Calculated properties

* CaMnB4 (space group Pbam), (111) surface: DFT (r2SCAN) surface energy 2.15 J m⁻²
* ScSeS (space group P-1): DFT (r2SCAN) r2SCAN phonon thermal conductivity in the a direction at 300 K from Boltzmann transport theory 3.01 W/mK, r2SCAN lattice thermal conductivity κ_L in the b direction at 300 K from the phonon Boltzmann equation 2.95 W/mK, lattice thermal conductivity κ_L in the c direction at 300 K from the phonon BTE with the r2SCAN functional 2.49 W/mK, r2SCAN BTE mean free path Λ_50 at 50% thermal conductivity accumulation at 300 K 12.5 nm, directionally averaged lattice thermal conductivity κ_l at 300 K for a monoisotopic composition (Peierls–Boltzmann equation, r2SCAN) 2.75 W/mK, 4-phonon to total scattering rate ratio for heat-carrying modes (phonon BTE, r2SCAN, 300 K) 7.6 %
* AlGeSe (space group R-3m): r2SCAN+D4 E_f -0.58 eV per atom
* CrVWO6 (space group P42nm), double counting: following, bands: r2scan, kelvin: 600, wavelength: 633: r2SCAN+DMFT at 600 K with no U on the anions, paramagnetic, at long wavelengths n(ω→0) from DMFT 2.87